First-principles data

monoclinic ordered Rb<sub>0.25</sub>Li<sub>0.75</sub>InH (Pm, no. 6) was studied in DFT-PBEsol (remark: doubtful: the gap is so narrow that the bands may be inverted), where its hole effective mass m<sub>h</sub>* harmonically averaged over directions equals 0.075 m_0.
Within DFT (LDA), CaZnCdSO6 (R3) is found to have a hole effective mass m<sub>h</sub>* harmonically averaged over directions of 4.917 m_0.
Within TASK, trigonal ordered Mg<sub>0.5</sub>Cd<sub>0.5</sub>S<sub>0.875</sub>Se<sub>0.125</sub> (P3m1, no. 156) is found to have a hole effective mass m<sub>h</sub>* harmonically averaged over directions of 0.737 m_0.
Within rSCAN, Hf3TiO8 (R-3m) (at 16 GPa) is found to have a hole effective mass m<sub>h</sub>* harmonically averaged over directions of 0.748 m_0.